| Crystal | Symmetry | Method | Calculated band gap [eV] | experimental value |
|---|---|---|---|---|
| weberite strontium pyroantimonate | - | DFT (r2SCAN) | 2.3 | band gap = 4.0 eV (weberite) |
| Hf2MnSi2 | C2/m | DFT (r2SCAN) | 0.0 | - |
| mazorite (tribarium phosphate) | - | hybrid DFT (HSE06) | 7.1 | - |
| MgAlON | Pca2₁, no. 29 | hybrid DFT (HSE06) | 4.3 | - |
| pyrite-type zinc diselenide | Pa3̄, no. 205 | hybrid DFT (HSE06) | 1.7 | - |
| Sr₄Fe₃O₁₀ | I4/mmm, no. 139 | DFT (r2SCAN) | 0.0 | - |
| orthorhombic copper zinc silicon sulfide | - | r2SCAN+rVV10 | 1.8 | band gap = 3.04 eV (orthorhombic, wurtzite-derived) |
| C₂ONCl | P1̄, no. 2 | rev-vdW-DF2 | 3.2 | - |
| Hg₃CdS₄ | I4̄2m, no. 121 | r2SCAN+rVV10 | 0.2 | - |
| Pt₅AlP | P4/mmm, no. 123 | DFT (r2SCAN) | 0.0 | - |
| AuInSe2 | Fdd2 | hybrid DFT (HSE06) | 2.0 | - |
| chalcopyrite MgSnP₂ | - | G0W0 with spin-orbit coupling | 2.3 | - |